Calculated properties

According to r2SCAN+D4, monoclinic AuCl (gold chloride) (P21/m, No. 11) has a volume of 25.0 Å³/atom.
According to r2SCAN+rVV10, tetragonal Y3BiO4I4 (P4mm, No. 99) has a shear modulus of 24.7 GPa and a Young's modulus of 60.5 GPa.
At the DFT-r2SCAN level, enargite-type Cu3PS4 shows a density of 4.24 g/cm³, an energy above competing phases of -64 meV/atom and a cohesive energy of 3.73 eV/atom.
At the DFT-r2SCAN level, vaterite CaCO3 (Ama2 model) shows a density of 2.71 g/cm³, an energy above competing phases of 46 meV/atom and a cohesive energy of 6.03 eV/atom. Experimentally, CaCO3 (R-3c) has a cohesive energy of 2849.3 kJ/mol (298.15 K, enthalpy of atomisation at 298 K). Experimentally, CaCO3 (hexagonal) has a density of 2.71 g/cm³ (single crystal).
At the r2SCAN+rVV10 level, HfZrS4 (P2/m) shows a density of 4.87 g/cm³ and a cohesive energy of 5.96 eV/atom.
According to r2SCAN+rVV10, tetragonal TaWTe (tantalum tungsten telluride) (P4/nmm, No. 129) has a volume of 20.6 Å³/atom.
According to DFT-HSE06, tetragonal KTaWN4 (potassium tantalum tungsten nitride) (I-4, No. 82) has a theoretical least direct gap of 2.98 eV.
At the r2SCAN+U level, trigonal KFe2Cr2O7 (potassium iron chromium oxide) (P312, No. 149) shows a formation energy of -1.98 eV/atom.